First-principles data

## amorphous InGaZnO_x (In/Ga/Zn molar ratio 5/1/6), Zn atom (neighbours O at 1.94, 1.95, 1.96 and 2.21 Å; H at 1.78 Å; nearest metal Zn at 2.96 Å; 1.78 Å from the defect) at interstitial H (charge 0; as H on metal; nearest metals Zn at 1.8 Å, Zn at 1.8 Å, In at 2.1 Å, Zn at 2.9 Å and In at 3.5 Å)
HSE06 on r²SCAN geometries results
remark: a learned potential made the glass; the structure isn't a minimum in HSE06; this form is never the stable one in HSE06
integrated s spin density within the atom's PAW sphere: -0.007 electrons
on-site p spin magnetisation within the PAW radius: 0.004 electrons
d contribution to the atomic spin moment inside the PAW sphere: 0.042 electrons

## gas-phase reaction [AlBr3]2 → 2 AlBr3
a collision-limit estimate on ωB97M(2)//PBE0-D3(BJ) results
remark: not checked against measurements
log10 k∞ (s⁻¹), upper bound, 200 °C: 6.2
log10 k∞ (s⁻¹), upper bound, 300 °C: 8.4
log10 k∞ (s⁻¹), upper bound, 400 °C: 10.0

## gas-phase dissociation AlMeF2⁺ → AlF2⁺ + CH3
ωB97M-V//ωB97X-D3(BJ) results
remark: not checked against measurements
fragmentation energy at 0 K: 1.54 eV

## AuAl2 [Fm-3m], interstitial Al
RPBE + defect scattering theory results
remark: not checked against measurements; spin-orbit coupling would change it
Δρ0/c in the dilute limit: 2.01 μΩ cm per at.%

## hydroxylated m-ZrO2(-111) with 4.5 bridging OH/nm², reaction O-H* + MoCl5 → O-MoCl4* + HCl at a full inhibitor layer of trimethoxy(propyl)silane (bound by Si(nPr)(OMe)3 + H* → SiC5H13O2* + CH4O; 2.3 per nm²), lateral cell area 1.33 nm², under 10 Pa of gas
transition-state theory on optB88-vdW//r²SCAN+rVV10 results
remark: not checked against measurements; a higher saddle may lie on the way; a product has no bond to the surface, and might desorb; a surface atom is drawn up, over an unknown barrier; from a constrained structure, not a true saddle; other bonds change too; with estimated vibrations
log10 of the net rate per site in s⁻¹ at 250 °C, ignoring competing reactions: -23.5
log10 of the net rate per site in s⁻¹ at 400 °C, ignoring competing reactions: -18.4
log10 of the net rate per site in s⁻¹ at 550 °C, ignoring competing reactions: -15.0

## gas-phase reaction B(OEt)3 + NH3 → B(NH2)(OEt)2 + EtOH
transition-state theory on PBE0-D3(BJ) results
remark: not checked against measurements; the barrier from the reactants' complex may be much higher
log10 of the pseudo-first-order rate coefficient (s⁻¹) at 200 °C under 100 Pa of the co-reactant: -8.2
log10 of the pseudo-first-order rate coefficient (s⁻¹) at 300 °C under 100 Pa of the co-reactant: -6.4
log10 of the pseudo-first-order rate coefficient (s⁻¹) at 400 °C under 100 Pa of the co-reactant: -5.0

## CH3CH2C* → CH3CHC* + H* on the Mo/N-terminated β-Mo2N(001) surface
harmonic transition-state theory on RPBE//rev-vdW-DF2 results
log10 kf(200 °C) in s⁻¹: 10.0
log10 kf(300 °C) in s⁻¹: 10.5
log10 kf(400 °C) in s⁻¹: 10.9
log10 of the site-normalized backward rate constant in s⁻¹ at unit coverages, 300 °C: 8.2

## silicon, N–Bi defect pair (N_i–Bi_Si), charge +1, Cs symmetry, local vibrational mode: the 2nd highest of 3
RPBE at r²SCAN's lattice results
harmonic wavenumber for a supercell of 64 lattice sites with single-k-point sampling: 748 1/cm

## W_2 on O-terminated TiN(111), O filling every site of the next N layer, best structure from the search, no reaction with the substrate
r²SCAN+rVV10 results
remark: this method missed its lab check; rests on an intact structure that is metastable against reacting with the surface; an idealized termination
cluster binding energy per atom vs. separated adatoms on the surface (positive = bound): 0.19 eV
dissociation energy for loss of one atom as an isolated adatom: 0.38 eV
excess energy per atom relative to the bulk metal: 4.29 eV
average binding energy per atom of the supported cluster, free-atom reference (positive = bound): 4.06 eV

## clean (100) face of TiN versus amorphous Si3N4 carrying 4.3 NH2 and 4.3 NH groups per square nanometer, initial uptake of (1-ethyl-1,4-cyclohexadiene)(ethylbenzene)ruthenium after the inhibitor ethanol (100 Pa; a full layer wherever it stays), precursor pressure at the surface 10 Pa
transition-state theory on optB88-vdW//r²SCAN+rVV10 (no better than guessing on published processes) results
remark: r2SCAN+rVV10 missed its lab check on sticking probabilities; first steps on ideal surfaces, not a film's selectivity; one patch of a glass that a learned potential made; the limits are for a further step that takes 1 s or no time; the slab has a lower form; this approach missed its lab check on selectivity; uptake on Si3N4 is rough; uptake on TiN(100) may be too low
lower-bound estimate of the decadic logarithm of the uptake-rate ratio of TiN(100) to Si3N4 at 150 °C: -55.7
lower-bound estimate of the decadic logarithm of the uptake-rate ratio of TiN(100) to Si3N4 at 250 °C: -44.8
lower-bound estimate of the decadic logarithm of the uptake-rate ratio of TiN(100) to Si3N4 at 350 °C: -37.4
upper bound on log10(r_TiN(100)/r_Si3N4) at 150 °C: -49.1
upper bound on log10(r_TiN(100)/r_Si3N4) at 250 °C: -40.9
upper bound on log10(r_TiN(100)/r_Si3N4) at 350 °C: -35.2

## O-site N dopant in amorphous InGaZnO (In/Ga/Zn = 2/1/3), O site, originally CN = 4 with r(Zn–O) = 1.98, 2.08 Å and r(In–O) = 2.17, 2.22 Å
HISS results
remark: a learned potential made the glass; not checked against measurements, and a related check on crystals missed; a single hole may be bound too weakly; one site in one model
effective U of the defect: 0.51 eV

## amorphous SiO2 with 4.1 OH per 100 Å² of surface, Si2H6 adsorbed, lateral cell area: 1.45 nm²
ωB97M-V//r²SCAN+rVV10 results
remark: not checked against measurements; one patch of a glass that a learned potential made; the slab has a lower form
molecular adsorption energy (negative if bound): -0.56 eV

## reaction OH* → H* + O* on Sc/Si-terminated ScSi(010) (axes c < a < b)
rev-vdW-DF2 results
remark: the program warned about an electronic state
O–H distance in the transition state, breaking bond: 1.55 Å
magnitude of the imaginary vibrational wavenumber at the saddle point, slab kept rigid: 857 1/cm
net QTAIM charge on the adsorbate in the transition state: -1.48 e
ZPE(TS) − ZPE(reactant state): -0.19 eV

## free-standing (-111) slab of monoclinic (P21/c) HfO2 with 5 cation layers, peroxide-type oxygen adsorption on both sides, 4 O per side per 44 Å² cell
r²SCAN+rVV10 results
remark: not checked against measurements
tensile surface stress along the 6.69 Å in-plane lattice vector (compression negative): -1.57 N/m
τ⊥ (surface stress normal to the 6.69 Å cell edge, tension positive): -2.29 N/m
absolute shear surface stress along the 6.69 Å lattice vector: 0.15 N/m

## non-crystalline InGaZnO4 formed by cooling at 270 kelvin per picosecond, Ga atom (bonded to 4 O at 1.81 to 1.90 Å), no defects, quench #8
LAK on r²SCAN geometries results
remark: such values missed their lab check; a learned potential made the glass
C_Q(⁷¹Ga): -12.1 MHz

## a-GaZnO (Ga:Zn = 1:2), O atom (bonded to 2 Ga and 1 Zn; 3.50 Å from the defect) at interstitial H (charge -1; as a hydroxyl; nearest metals Zn at 2.4 Å, Ga at 2.4 Å, Zn at 2.4 Å, Zn at 2.7 Å and Zn at 2.7 Å)
HSE06 on r²SCAN geometries results
remark: such values missed their lab check; a learned potential made the glass; metals trap two of the electrons, and in HSE06 such forms are almost never as stable as charge +1
nuclear quadrupole coupling constant C_Q of ¹⁷O: 5.16 MHz

## β-silicon nitride, interstitial H (H_i), total magnetic moment 1 μB for q = 0 and 0 μB for q = -1, metastable configuration at q = 0
DD-r²SCAN results
remark: one charge is never the lowest (negative U)
acceptor ionization energy (0/−): 2.49 eV
transition level ε(0/−) measured down from the CBM: 4.46 eV

## gaseous TaO2H, name: hydridodioxotantalum
ωB97X-D3(BJ) results
Ta–O interatomic distance (central atom to ligand): 1.721 Å
interatomic distance d(Ta-H): 1.787 Å
angle H-Ta-O: 104 °
∠O–Ta–O: 107 °

## clean Ru(0001), surface Ru atom (bonded to 9 Ru, and to Si and I of the adsorbate; 0.1 Å above the adsorbate-free surface's top heavy atom) beside reacted SiH2I2 (split into Si (on Ru), 2 × H (on Ru) and 2 × I (on Ru)), at a coverage of 0.99/nm²
PBEsol ΔSCF on r²SCAN+rVV10 geometries results
remark: its lab check passed, but had no case like this; other products may be lower
Ru 3d5/2 binding energy (referenced to the Fermi level, calibrated to one measured line): 279.71 eV
binding energy offset of the ruthenium 3d5/2 photoemission peak from the substrate's own peak: -0.28 eV

## hydrogen interstitial (H_i) in amorphous Ga-Zn oxide with Ga:Zn = 5:1, charge state -1, H bonded to Ga (1.56 Å), closest O 2.55 Å away from H
DFT (r2SCAN) results
remark: a learned potential made the glass; this method's wavenumbers just missed their lab check
ω_max of H (harmonic): 1928 1/cm
QB(H): -0.40 e

## RhSi [Pnma], Cu on Rh's site
RPBE + defect scattering theory results
remark: not checked against measurements; only the initial slope, as a whole at.% may add far less
average residual resistivity per at.% over crystal directions, dilute limit: 93.0 μΩ cm per at.%

## RhTaGe [Pnma], after r2SCAN structural relaxation, unit cell with b < a < c
LAK + Boltzmann transport with a constant mean free path results
remark: the same calculation in r2SCAN missed its lab check; the mean Hall coefficient's sign depends on the scattering that is assumed
ordinary Hall coefficient R0 at 295 K in a weak field parallel to a (negative for electron-like carriers): 24.8 ×10⁻¹⁰ m³/C
low-field ordinary Hall constant at 295 K for a field applied along the b direction (positive if hole-like): 26.1 ×10⁻¹⁰ m³/C
295 K low-field ordinary Hall coefficient (B along c, electrons negative, holes positive): -5.17 ×10⁻¹⁰ m³/C
ordinary RH at 295 K (low-field limit, directional average, negative if electron-like): 15.2 ×10⁻¹⁰ m³/C

## α-AlF3(01-12) + 1 AlF3, reaction Al* + 3 F* + 2 PMe3(g) → AlF3(PMe3)2(g) at the added Al atom (originally bonded to 5 F), lateral cell area of 1.92 nm²
ωB97M-V//r²SCAN+rVV10 results
remark: not checked against measurements
overall reaction energy per removed atom: 1.20 eV

## Ir(111) slab with a p(2×2) array of O adatoms in threefold fcc positions (¼ monolayer), C atom (in C2H5O; bonded to 2 H, O and C) of reacted Si(OEt)4 (split into C6H15O3Si (on Ir and O) and C2H5O (on Ir)), at a coverage of 0.98/nm²
PBEsol ΔSCF on r²SCAN+rVV10 geometries results
remark: not checked against measurements; other products may be lower
core-level C 1s binding-energy shift (relative to C bonded to 2 H, O and C in gaseous Si(OEt)4, after adding the adsorbate-free surface's work function): -1.47 eV

## O-site N dopant in amorphous InGaZnO (In/Ga/Zn = 2/2/1), O site, first coordination shell in the undefected structure: 3 In at 2.05, 2.07, 2.14 Å
hybrid DFT (HSE06) results
remark: a learned potential made the glass; not checked against measurements, and a related check on crystals missed; a single hole may be bound too weakly; one site in one model
donor ionization energy (+/0): 0.50 eV
transition level ε(0/−) measured down from the CBM: 0.80 eV
transition level ε(+/0) measured from the VBM: 1.89 eV
acceptor ionization energy (0/−): 1.58 eV

## gas-phase ligand-exchange reaction MoO2F2 + Al(CH3)2Cl → MoO2ClF + Al(CH3)2F
ωB97M-V//ωB97X-D3(BJ) results
remark: not checked against measurements
enthalpy change from reactants to products at 298 K: -20.7 kJ/mol
ΔG_rxn (100 °C, 1 bar): -23.9 kJ/mol
ΔG_rxn (200 °C, 1 bar): -24.7 kJ/mol
ΔG_rxn (300 °C, 1 bar): -25.6 kJ/mol
ΔG_rxn (400 °C, 1 bar): -26.4 kJ/mol

## aluminum nitride, Be atom occupying an Al lattice site (Be_Al), defects of charge -1 at 1×10²⁰ cm⁻³, 300 K, single-mode relaxation time approximation, no scattering by free electrons or holes
HSE06 (partly with r²SCAN force constants) + T-matrix and Boltzmann transport results
remark: the same calculation in r2SCAN missed its lab check on dopants that give free carriers; the defect's scattering is probably a little low
frequency at which the cumulative κL reaches 50% of its total: 4.3 THz
mean free path below which phonons carry 50% of the heat: 410 nm

## CoCl2(10-14), reaction Co* + 2 Cl* + 2 THF(g) → Co vacancy + CoCl2(THF)2(g) at a top Co atom (originally bonded to 5 Cl), 1.49 nm² cell
r²SCAN+rVV10 results
remark: not checked against measurements
overall reaction energy per removed atom: 0.74 eV

## one Nb atom on a free-standing 1H-TaS2 sheet with an isolated Ta vacancy, at its adsorption site
rev-vdW-DF2 results
net atomic charge of Nb from Bader analysis: 1.55 e
site-projected moment of Nb (Hirshfeld scheme): 0.00 μ_B
M_tot: 0 μ_B
nearest-neighbor Nb–S distance: 2.49 Å
nearest-neighbor Nb–Ta distance: 3.28 Å

## the gas-phase dissociative ionization e⁻ + SiH2(CO) → SiH(CO) + H⁺ + 2 e⁻
CCSD(T)//ωB97X-D3(BJ) results
remark: not checked against measurements
thermochemical onset at 0 K: 16.61 eV

## bare Cu(111), reaction Ru(tmm)(CO)3 → Ru(tmm)(CO)2* + CO* (Ru(tmm)(CO)3 = tricarbonyl(trimethylenemethane)ruthenium) at a full inhibitor layer of pivalic acid (bound by tBuCOOH → C5H9O2* + ½ H2; 3.4 per nm²), 1.48 nm² cell
rev-vdW-DF2//r²SCAN+rVV10 results
remark: not checked against measurements; an unconfirmed saddle; the inhibitors move aside, over an unknown barrier
ETS − E(separated reactants): 2.38 eV
transition-state energy relative to the adsorbed state: 2.78 eV
inhibitor-induced shift in transition-state energy (inhibited minus uninhibited surface, each at its best site): 2.45 eV

## wurtzite GaN [P63mc], Be on Ga's site next to interstitial H, charge 0, C3v symmetry, local vibrational mode: the 3rd highest of 5, in a phonon gap
DFT (r2SCAN) results
remark: its lab check passed, but had no case like this
harmonic vibrational frequency: 522 1/cm
harmonic frequency with the defect's H replaced by D: 517 1/cm
harmonic vibrational frequency with one ¹⁴N atom 1.01 Å from the defect's H replaced by ¹⁵N: 515 1/cm